Computed values

According to DFT-r2SCAN, a Pb_Mo center in C11b molybdenum digermanide (sublattice concentration 1/9) has a cell length a of 3.383 Å, a cell parameter along the c axis of 8.340 Å, an average bond length at the dopant site (10 nearest neighbors) of 2.891 Å and an atomic volume change ΔΩ/Ω0 of 5.770 %.

At the DFT-PBEsol level, Co5In2Ni in Cm shows a cell length a of 4.735 Å, a b-axis lattice constant of 2.737 Å, a cell parameter along the c axis of 16.25 Å, a crystal density of 9.239 g/cm3, a mean nearest-neighbour distance of 2.486 Å and an average distance between In and its 12 nearest neighbours of 2.726 Å.

According to DFT-r2SCAN, Ni3GeSe4 in Amm2 has a cell length a of 3.781 Å, a b-axis lattice constant of 7.667 Å, a cell parameter along the c axis of 10.89 Å, a crystal density of 5.940 g/cm3, a mean nearest-neighbour distance of 2.315 Å and an average distance between Ge and its 4 nearest neighbours of 2.461 Å.

At the DFT-r2SCAN level, In6AlP7 in C2 shows a cell length a of 13.05 Å, a b-axis lattice constant of 5.842 Å and a cell parameter along the c axis of 9.237 Å.